Simulation summary

DFT-HSE06 gives rhombohedral Bi3Li3Mg5Pb [R3m] a theoretical VBM–CBM gap of 0.62 eV.